We ran r²SCAN shifted to the HSE06 gap on KLiBiF6 (space group P-31c) and found that its birefringence in the long-wavelength limit is 0.125, its birefringence (λ = 589 nm) is 0.142 and its threshold energy for direct absorption of 1 per micrometer is 1.60 eV.
We ran r²SCAN+rVV10 shifted to the HSE06 gap on As3Ba3Sr2 (space group P6_3/mcm) and found that its birefringence in the long-wavelength limit is 0.165 and its birefringence (λ = 589 nm) is 0.017.